* MgIr2Si2 (I4/mmm, #139): DFT-r2SCAN E_f -0.70 eV atom⁻¹